When cubic VNiGa (No. 216) is calculated with r²SCAN, the bulk modulus is 166 GPa.